Simulation summary

H-covered diamond(001)-2×1, reaction CH3(g) + H* → CH4(g) (abstraction by a radical) at a surface C atom, surface supercell of 1.01 nm² by transition-state theory on ωB97M-V//r2SCAN+rVV10 with a CCSD(T) cluster correction (remark: r2SCAN+rVV10 missed its lab check on barriers) -> log10 of the rate of crossing the barrier in s⁻¹ (from the gas at 1 Torr, per free site, 700 °C) 1.2, log10 of the rate of crossing the barrier in s⁻¹ (from the gas at 1 Torr, per free site, 900 °C) 1.7, log10 of the rate of crossing the barrier in s⁻¹ (from the gas at 1 Torr, per free site, 1100 °C) 2.1
a-In–Ga–Zn–O with cation ratio In:Ga:Zn = 1:1:4, Zn atom (bonded to 5 O; 3.76 Å from the defect) at an O vacancy holding one H (charge +1; as H on metal; the missing O was bonded to 2 Ga and 1 Zn; nearest metals Zn at 1.9 Å, Ga at 1.9 Å, Ga at 1.9 Å, Ga at 3.2 Å and Ga at 3.4 Å) by r2SCAN meta-GGA (remark: such values missed their lab check; a learned potential made the glass) -> quadrupole coupling C_Q of ⁶⁷Zn 14.8 MHz, field-gradient asymmetry η 0.32
bare Ru(0001) slab, reaction Ru(EtCp)2 → C14H17Ru* + H* (by C-H scission; Ru(EtCp)2 = bis(ethylcyclopentadienyl)ruthenium) at a full inhibitor layer of ethanol (bound by EtOH → C2H5O* + ½ H2; 5.7 per nm²), less one molecule per cell,, supercell area of 1.57 nm² by r2SCAN+rVV10 (remark: an unconfirmed saddle; the inhibitors move aside, over an unknown barrier) -> reacting C-H distance at the transition state 1.52 Å, reacting H-Ru distance at the transition state 1.71 Å, reacting C-Ru distance at the transition state 2.13 Å
zinc-blende SiGe [F-43m], H migration by the interstitial mechanism, an ordered alloy, path: the lowest for long-range travel, charge +1 by r2SCAN meta-GGA (remark: not checked against measurements) -> lowest principal value of the saddle's elastic dipole less the ground state's orientation average (positive if it expands the crystal) -3.8 eV, middle principal value of the saddle's elastic dipole less the ground state's orientation average (positive if it expands the crystal) -3.4 eV, highest principal value of the saddle's elastic dipole less the ground state's orientation average (positive if it expands the crystal) -1.6 eV
gas-phase dissociation Hf(NH2)(NMe2)3⁺ → Hf(NH2)(NMe2)2 + NMe2⁺ by ωB97M-V//ωB97X-D3(BJ) (remark: not checked against measurements; a ground state's spin is unsure; the ion is taken intact, though it has a lower isomer) -> dissociation energy at 0 K 5.92 eV
gaseous ZnCl(NMe3), name: chloro(trimethylamine)zinc by ωB97M-V//ωB97X-D3(BJ) (remark: not checked against measurements) -> adiabatic electron affinity (the anion is in loosely held pieces) 1.61 eV
polycrystalline fcc Al conductor line with an insulating liner 1 nm thick, trench AR 2, 295 K, non-specular walls, grains one line-width long by r2SCAN + a Boltzmann-Landauer line model (remark: not checked against measurements; some of the line model's inputs missed their lab checks; the comparison may favor copper) -> ratio of its resistance to that of a Cu line with a 2 nm liner (10 nm wide trench) 0.704, ratio of its resistance to that of a Cu line with a 2 nm liner (20 nm wide trench) 0.981, ratio of its resistance to that of a Cu line with a 2 nm liner (50 nm wide trench) 1.16
dehydrated a-SiO2 (strained, exposed Si sites, 1.4 free OH nm⁻²), C atom (bonded to 2 H, O and C) of intact adsorbed EtOH, areal coverage of 0.69 per square nanometer by r2SCAN ΔSCF on r2SCAN+rVV10 geometries (remark: its lab check passed, but had no case like this; one small patch, and a learned potential made the glass; the surface is metastable, as it has a lower form) -> core-level C 1s binding energy (from the vacuum level of the adsorbate-free surface, calibrated to one measured line) 293.60 eV
a-In–Ga–Zn–O with cation ratio In:Ga:Zn = 1:3:2, 36 Ga atoms, undefected host, quenched structure no. 1 by r2SCAN meta-GGA (remark: not checked against measurements; a learned potential made the glass) -> mean initial-state Ga 1s binding-energy shift (of the 28 bonded to 4 O, relative to the mean of all) -0.01 eV, mean initial-state Ga 1s binding-energy shift (of the 7 bonded to 5 O, relative to the mean of all) 0.11 eV
hcp Ru(0001) / Nb-terminated A15 Nb3Al(001) junction, stack given from the bottom upwards, 17:4 matched surface cells, coherency strain up to 1.6%, azimuthal misorientation 7° between successive crystals' close-packed rows by LAK + Landauer transport (remark: the same calculation in r2SCAN missed its lab check on sharp joins of pure metals; an idealized interface; may not be converged) -> specific resistance 1.60 fΩ m², mean electron reflection probability (incident from the lower Ru) 76.9 %, mean electron reflection probability (incident from the upper Nb3Al) 49.0 %, Landauer conductance per area 0.3928 ×10¹⁵ S/m²
the gas-phase reaction Nb(NtBu)(OiPr)3 → Nb(NtBu)(OiPr)2 + OiPr by PBE0-D3(BJ) (remark: not checked against measurements) -> bond dissociation enthalpy at 298 K 440.9 kJ/mol, reaction entropy at 298 K and 1 bar 225 J/(mol K)
gas-phase reaction Hf(NHEt)(NMe2)3 → Hf(NH2)(NMe2)3 + C2H4 by r2SCAN-D4//PBE0-D3(BJ) (remark: not checked against measurements) -> reaction enthalpy at 298 K 70.1 kJ/mol
polar orthorhombic (Pca21) ZrO2 with Y on 6.25% of the cation sites, Ge on 3.12% of the cation sites and compensating vacancies on 1.56% of the O sites, stress-free, one quasi-random Zr29Y2GeO63 cell, single domain, axis 1 the long one and 3 along the polarization as counted from fluorite by r2SCAN+rVV10 -> clamped-ion elastic constant C33 426 GPa
amorphous Si3N4, surface groups: 4.3 NH2/nm² + 4.3 NH/nm², reaction N-H* + Ru(tmm)(CO)3 → N-Ru(CO)3(tmm·H)* (Ru(tmm)(CO)3 = tricarbonyl(trimethylenemethane)ruthenium) at a full inhibitor layer of 2,2,6,6-tetramethyl-3,5-heptanedione (enol) (bound by Hthd + NH2* → C11H19O2* + NH3; 1.7 per nm²), less one molecule per cell,, 1.16 nm² supercell, gas pressure 10 Pa by transition-state theory on optB88-vdW//r2SCAN+rVV10 (remark: not checked against measurements; from a constrained structure, not a true saddle; its edge-sharing tetrahedra may be unusually reactive; one patch of a glass that a learned potential made; the reference layer relaxed to a lower form; the slab has a lower form; the true top may be higher; with estimated vibrations) -> Arrhenius activation energy of the reaction from the adsorbed state (250 °C) 1.05 eV, log10 of the rate constant of the reaction from the adsorbed state in s⁻¹ (250 °C) 3.0, log10 of the reverse rate constant in s⁻¹ (250 °C) 7.9, log10 of the forward rate per site in s⁻¹, ignoring the reverse reaction (250 °C) -2.3
a-In–Ga–Zn–O with cation ratio In:Ga:Zn = 10:1:1, O atom (bonded to 3 In and 1 Zn; 3.20 Å from the defect) at an O vacancy holding two H (charge +2; as one H on metal and a hydroxyl; the missing O was bonded to 2 In, 1 Ga and 1 Zn; nearest metals In at 2.1 Å, Zn at 2.2 Å, In at 2.2 Å, Ga at 2.4 Å and Ga at 3.7 Å) by r2SCAN meta-GGA (remark: such values missed their lab check; a learned potential made the glass) -> quadrupole coupling C_Q of ¹⁷O -1.66 MHz, field-gradient asymmetry η 0.65
bare rutile TiO2(110), Cl atom (in Cl3Hf; bonded to Hf, and to Ti of the surface; one of 2 alike) of the adsorbed product of the step HfCl4 → HfCl3* + Cl*, coverage 0.87 per nm² by PBEsol ΔSCF on r2SCAN+rVV10 geometries (remark: its lab check passed, but had no case like this; the product may have lower forms) -> core-level Cl 2p3/2 binding energy (from the vacuum level of the adsorbate-free surface, calibrated to one measured line) 204.32 eV
HF2⁻-induced splitting of Si(OH)3-OSi(OH)3 (SiO2 model cluster) at its Si–O bond under aqueous conditions, 3 additional explicit water molecules, 1 M etchant, associative mechanism by ωB97M-V/C-PCM//B3LYP-D4 (remark: this method missed its lab check) -> Gibbs energy of the reactant complex relative to the separated reactants (25 °C) -9.8 kJ/mol, Gibbs energy of the first transition state relative to the separated reactants (Si-F forms and H transfer, 25 °C) 39.6 kJ/mol, Gibbs energy of the first intermediate relative to the separated reactants (adduct, 25 °C) 19.5 kJ/mol, Gibbs energy of the second transition state relative to the separated reactants (H transfer, 25 °C) 25.5 kJ/mol, Gibbs energy of the second intermediate relative to the separated reactants (adduct, 25 °C) 23.3 kJ/mol, Gibbs energy of the third transition state relative to the separated reactants (Si-O breaks, 25 °C) 30.0 kJ/mol
decomposition of CH3CH2CH2C* to CH3CH2CHC* and H* on the Sc/Si-terminated (010) surface of ScSi indexed with c < a < b by harmonic transition-state theory on RPBE//rev-vdW-DF2 (remark: the program warned about an electronic state) -> log10 of the forward rate constant in s⁻¹ (200 °C) 6.6, log10 of the forward rate constant in s⁻¹ (300 °C) 7.8, log10 of the forward rate constant in s⁻¹ (400 °C) 8.6, log10 of the backward rate constant in s⁻¹ (300 °C, per site at unit coverages) 5.8
zircon (ZrSiO4), V(Zr), charge -3, spin 1/2, about Cs symmetry, nucleus: O with 1 Si at 1.61 Å and 2 Zr at 2.15 to 2.30 Å, 2.73 Å from the atom with the most spin, mean of 2 alike by HSE06 hybrid DFT (remark: this charge is never the stable one; the state is in doubt) -> principal ¹⁷O hyperfine value (smallest in size) 3.06 MHz, principal ¹⁷O hyperfine value (middle in size) 3.25 MHz, principal ¹⁷O hyperfine value (largest in size) -9.95 MHz, core-polarization part of the isotropic ¹⁷O hyperfine coupling 3.38 MHz
polar o-phase (Pca21) ZrO2 (001) film with 3 layers of metal ions and vacuum on both sides, P along [001], double-sided H2O adsorption (2 per face) with 1 H⁺ removed at P+ and re-adsorbed at P−, all per 27 Å² cell by HSE06 on r2SCAN+rVV10 geometries (remark: not checked against measurements) -> surface energy (mean of both faces, relative to the crystal and free H2O at 0 K) -0.11 J/m², energy relative to the bulk monoclinic (P21/c) phase and free H2O at 0 K 3.9 meV per cation, energy of the crystal that it was cut from relative to the bulk monoclinic (P21/c) phase 62.7 meV per cation
layered hexagonal (held flat) Al0.75Sc0.25N with In on 12.5% of the cation sites, stress-free, one quasi-random Al30Sc12In6N48 cell by r2SCAN+rVV10 (remark: the same calculation in HSE06 missed its lab check) -> calculated band gap (counting any defect levels) 2.34 eV
Cl_O in low-density a-InGaZnO4 (5.24 g/cm³), O site, pre-defect bonds 1.84/1.84 Å to Ga and 2.04 Å to Zn, EF = EC, vs. ½Cl2 and ½O2 by HISS (remark: a learned potential made the glass; not checked against measurements; one site in one model) -> formation energy (charge +1) 2.31 eV, formation energy (charge -1) 3.27 eV
clean Ge(001)-(2×1), reaction Sb (second layer) + Ge (top layer) → Sb (top layer) + Ge (second layer) (direct exchange between the top two layers; the two bonded atoms swap places directly, with no adatom or vacancy to help), surface supercell of 2.56 nm² by transition-state theory on HSE06-D3(BJ)//r2SCAN+rVV10 (remark: not checked against measurements; a bare dimer is flat rather than buckled in some state; its electronic state is in doubt; the reference surface relaxed to a lower form) -> log10 of the rate constant of crossing the barrier in s⁻¹ (300 °C) 0.2, log10 of the rate constant of crossing the barrier in s⁻¹ (400 °C) 2.2, log10 of the rate constant of crossing the barrier in s⁻¹ (500 °C) 3.6
a free-standing (101) film of 8 cation layers cut from polar orthorhombic (Pca21) Hf0.5Zr0.5O2, polar axis c, Hf and Zr in alternate planes, at -1.5% biaxial strain, with 1 × (OH⁻ added on the positive face and H⁺ added on the negative face) per 36 Å² cell by r2SCAN+rVV10 (remark: not checked against measurements) -> spacing between cation layers 7 and 8 (counted from the polarization's positive face) 1.669 Å